Within HISS, cubic WIrTiAl (F-43m) is found to have a computed band-gap energy of 0.0 eV.
cubic ZrFeRhGa (F-43m) ((001) biaxial strain, ε∥ = +1.5%, ε⊥ = 0) was studied in HSE06 (remark: doubtful), where its computed band-gap energy equals 0.8 eV.
tetragonal Cs2MoOBr5 (I4mm) (ε_biax = +1.5% in the (001) plane) was studied in r2SCAN, where its computed band-gap energy equals 1.4 eV.
Within DD-RSH-CAM, cubic GaVO4 (Fd-3m) is found to have a computed band-gap energy of 6.0 eV.